DFT results

TASK predicts that O-site N with added H close to the a-HfO₂/a-InGaZn₄O₇ interface (6.7 Å into the amorphous InGaZn4O7 from interface 1) (remark: one site in one model; the glass itself may hold the carrier; the passivant doesn't stay bonded at the defect; includes a wider rearrangement of the stack; its depth differs with its charge; the same calculation in HSE06 missed its lab check) has a (+4/+3) charge transition level above the a-InGaZn₄O₇ VBM of 0.49 eV and a (+3/0) charge transition level above the a-InGaZn₄O₇ VBM of 0.45 eV.
HISS gives V_O near the a-Al₂O₃/a-InGaZn₄O₇ interface (3.8 Å into the amorphous InGaZn4O7 from interface 2, at a site bonded to 1 Ga + 1 In + 1 Zn) (remark: one site in one model; a metastable level in HSE06; the glass itself may hold the carrier; the defect moves or rebonds away from this site; a nearby site is lower; a lower state of another sort isn't counted; not converged with the cell's size; a lower structure may be missing; the same calculation in HSE06 missed its lab check) a (+2/+1) charge transition level above the a-InGaZn₄O₇ VBM of 2.86 eV.